DFT results

When BiSBr (Pnma) is measured, the density is 6.83 g/cm³ (298 K, X-ray).
Task: estimate the r²SCAN+rVV10 result for BiSBr in Pmmn.
Answer: density 6.39 g/cm³ and cohesive energy 2.90 eV/atom

Task: estimate the r2SCAN result for Tl4BS3Br in Cm.
Answer: density 6.44 g/cm³, energy above competing phases 42 meV/atom and cohesive energy 3.33 eV/atom

Task: estimate the PBEsol result for LiMg2Pt2 in Immm.
Answer: density 8.97 g/cm³ and states at Fermi level 0.27 per eV per atom

Task: estimate the r2SCAN result for Na2ZnNiO4 in P2/c.
Answer: density 4.85 g/cm³, energy above competing phases -21 meV/atom and cohesive energy 3.92 eV/atom

Q: What does r2SCAN give for B4P4N4Se3 in P3?
A: The density is 1.87 g/cm³, the energy above competing phases is 28 meV/atom and the cohesive energy is 5.08 eV/atom.

Task: estimate the PBE result for MgPt2In4 in P4/mmm.
Answer: density 9.93 g/cm³, energy above competing phases 87 meV/atom, cohesive energy 3.49 eV/atom and states at Fermi level 0.33 per eV per atom

Task: estimate the r²SCAN+rVV10 result for Pb3IF5 in P4/nmm.
Answer: density 7.72 g/cm³, energy above competing phases 15 meV/atom and cohesive energy 3.97 eV/atom

Task: estimate the r²SCAN+rVV10 result for SrSnGeSe4 in Ama2.
Answer: density 5.12 g/cm³ and cohesive energy 3.83 eV/atom

Q: What does r2SCAN give for Mg6Ga2Sn in P-62m?
A: The density is 3.44 g/cm³, the cohesive energy is 2.24 eV/atom and the states at Fermi level is 0.35 per eV per atom.

Task: estimate the PBEsol result for Ca2Mg4Zn5 in Ibam.
Answer: density 3.72 g/cm³ and states at Fermi level 0.50 per eV per atom

Q: What does r2SCAN give for Bi3Se4 in R-3m?
A: The density is 7.41 g/cm³, the energy above competing phases is 79 meV/atom, the cohesive energy is 2.75 eV/atom and the states at Fermi level is 0.37 per eV per atom.

Q: What does r²SCAN+rVV10 give for NbHTe2 in R3m?
A: The density is 7.04 g/cm³, the energy above competing phases is -145 meV/atom and the cohesive energy is 4.09 eV/atom.